[r2SCAN+rVV10] MoOCl4 adsorbed on the clean Si-Co-Si-terminated CoSi2(111) surface, intact molecule, surface coverage 0.91 nm^-2 (remark: partly dissociated, with a bond stretched by over 18%; at best metastable, as a reacted form is lower in r2SCAN+rVV10): net charge of the adsorbed species by Bader partitioning = -2.17 e, Δφ upon adsorption = 0.28 eV, adsorbate spin magnetic moment from Hirshfeld partitioning (absolute value) = 1.94 μ_B
[rev-vdW-DF2] AlCl_ad on the RhAl(110) facet terminated by both Al and Rh and already bearing P adatoms at an areal density of 7.9 nm⁻², A = 1.01 nm² (remark: the surface itself rearranges; the layer rearranges into a lower form than its reference; the search may have missed a lower arrangement of the layer): net charge of the adsorbed species by Bader analysis = 1.25 e, work function shift upon adsorption = 0.30 eV, maximum harmonic vibrational wavenumber of the adsorbate = 494 cm^-1
[rev-vdW-DF2] N2O on Ir(111) at an initial Cp coverage of 1.9 nm⁻², A = 1.61 nm² (remark: the layer rearranges into a lower form than its reference): net charge of the adsorbed species by Bader analysis = -0.79 e, work function shift upon adsorption = 0.30 eV, maximum harmonic vibrational wavenumber of the adsorbate = 1497 cm^-1
[r2SCAN+rVV10] SiMe3(NMe2) adsorbed on Si(111), with one F on each top Si atom, intact molecule, surface coverage 0.87 nm^-2 (remark: the gap nearly closes, so it's sensitive to the cell and method; an idealized termination): net charge of the adsorbed species by Bader partitioning = 0.11 e, adsorbate-induced shift of the vacuum level = -0.43 eV
[rev-vdW-DF2] HCO adsorbed on the mixed aluminum/cobalt-terminated (110) face of CoAl already covered with 3.3 Al(CH3) species per square nanometer, A = 0.91 nm²: net charge of the adsorbed species by Bader analysis = -1.11 e, work function shift upon adsorption = -0.06 eV, maximum harmonic vibrational wavenumber of the adsorbate = 2875 cm^-1
[rev-vdW-DF2] HCOO on PF3/Rh(111) at a precoverage of 3.0 PF3/nm², A = 1.01 nm²: net charge of the adsorbed species by Bader analysis = -0.51 e, work function shift upon adsorption = -0.25 eV, maximum harmonic vibrational wavenumber of the adsorbate = 2952 cm^-1
[rev-vdW-DF2] Al(CH3CH(CH2)CH3)3 adsorbed on Al/Ni-terminated NiAl(110) precovered with 2.4 Me-amd per nm², 1.64 nm² cell, Me-amd: N,N'-dimethylacetamidinate (remark: it may split as it lands): net charge of the adsorbed species by Bader analysis = -0.05 e, work function shift upon adsorption = 0.26 eV, maximum harmonic vibrational wavenumber of the adsorbate = 3005 cm^-1
[rev-vdW-DF2] CH3OH on PF3/Mo(110) at a precoverage of 3.6 PF3/nm², A = 1.12 nm²: net charge of the adsorbed species by Bader analysis = 0.07 e, work function shift upon adsorption = -0.29 eV, maximum harmonic vibrational wavenumber of the adsorbate = 3428 cm^-1